Simulation summary

compound  symmetry  system  method  remark  result  expt.
NiAuSn8  C222  +1.2% biaxial strain in the (100) plane  DFT (PBE)  -  mean density of states in a window of roughly ±0.2 eV centred on E_F 0.398 states/eV per atom  -
diindium tritelluride  -  2D slab  DFT (PBEsol)  -  WF 5.35 eV  -
yttrium borate  R-3c  -  DFT (PBE)  doubtful  directional harmonic mean hole mass ⟨1/m_h*⟩⁻¹ 1.442 mₑ  -
CoNiIn  P3m1  -  vdW-DF  -  mean density of states in a window of roughly ±0.2 eV centred on E_F 0.980 states/eV per atom; spin polarization near the Fermi level -45.78 %; maximum local spin moment 0.993 Bohr magnetons  -
lithium bismuthide  P63/mmc  -  DFT (PBEsol)  -  unit cell dimension a 4.743 angstrom; c-axis lattice parameter 8.427 angstrom; volumetric mass density 4.649 g/cm³; mean nearest-neighbor separation 2.737 angstrom; min. Li–1NN distance 2.737 angstrom; first-shell Li bond distance (max.) 3.111 angstrom  Li3Bi (Fm-3m): density = 5.03 g/cm³ (X-ray density)
Pb3SnTi2O9  Cm  -0.5% [010] uniaxial strain  DFT-LDA  doubtful: the cell may not be fully relaxed  electron band mass 1.20 mₑ  -
SrLuAl4Ge4  P2/m  -  DFT (PBE)  -  min. Al–1NN distance 2.541 angstrom; first-shell Al bond distance (max.) 2.637 angstrom  -
NaLuAl4  Pm  -  DFT (PBEsol)  -  theoretical E_gap 0.00 eV  -
ordered Cd0.5Zn0.5SnO3  R3  -  MACE-MPA-0 (machine-learned potential)  -  volume 12.7 Å³ per atom  -
ordered In0.25Al0.75P0.25As0.75  Pm  ε = -2.4% along [001], all other strain components zero  SCAN  -  theoretical min. direct gap 1.593 eV  -
β-silicon nitride  -  +2% (0001) biaxial strain  DFT (PBEsol)  -  unit cell dimension a 7.780 angstrom; c-axis lattice parameter 2.889 angstrom; volumetric mass density 3.076 g/cm³; mean nearest-neighbor separation 1.751 angstrom; min. Si–1NN distance 1.750 angstrom; first-shell Si bond distance (max.) 1.766 angstrom  unstrained Si3N4 (β, P63/m): a = 7.595 Å, density = 3.2 g/cm³ (whisker)
BAlAsSb  R3m  -  DFT (PBE)  without LO-TO splitting  highest Γ-point phonon frequency 586 1/cm  -
ScGaO3  R3c  at the lattice parameters of InGaO3  DFT (PBEsol)  -  modulus of rigidity (Hill average) 70.06 GPa; Young's modulus (Voigt–Reuss–Hill average) 182.2 GPa; C11 283.5 GPa; C12 134.4 GPa; C13 83.40 GPa  -
LaLuO3  R-3c  at 4 GPa  DFT (PBEsol)  -  ΔV/V_0 -2.664 %  -
PTaO4  Cmmm  ε = +3% along [010], all other strain components zero  DFT (PBEsol)  -  strain energy 18.88 meV atom⁻¹; applied uniaxial stress (σ > 0 for tension) 20.63 GPa  -
CsAuO2  P63/mmc  -  DFT (PBE)  -  mean density of states in a window of roughly ±0.2 eV centred on E_F 0.432 states/eV per atom  -